DFT results

| compound | symmetry | system | theory | result |
|---|---|---|---|---|
| Cu₅AgRu₂ | P3m1 | ε_[0001] = -3%, uniaxial | r²SCAN | a-axis length 2.652 Å; unit-cell edge length c 16.77 Å; mass density 10.21 g/cm3; mean nearest-neighbour distance 2.533 Å; shortest Ru nearest-neighbour distance 2.586 Å; first-shell Ru bond distance (max.) 2.857 Å |
| KRbBrI | P4/mmm | - | GGA-PBEsol | a-axis length 4.892 Å; unit-cell edge length c 7.034 Å; mass density 3.269 g/cm3; mean nearest-neighbour distance 3.459 Å; shortest K nearest-neighbour distance 3.459 Å; first-shell K bond distance (max.) 3.517 Å |
| MoTa₃N₂ | P3m1 | under biaxial strain of +3% in the (0001) plane | r²SCAN | a-axis length 3.160 Å; unit-cell edge length c 9.324 Å; mass density 13.73 g/cm3; mean nearest-neighbour distance 2.164 Å; shortest Mo nearest-neighbour distance 2.154 Å; first-shell Mo bond distance (max.) 2.154 Å |
| BiLuO₄ | P2₁/c | ε_[001] = -0.5%, uniaxial | HSE06 | a-axis length 7.705 Å; b 5.380 Å; unit-cell edge length c 7.626 Å; mass density 9.484 g/cm3; mean nearest-neighbour distance 2.085 Å; shortest Bi nearest-neighbour distance 2.036 Å |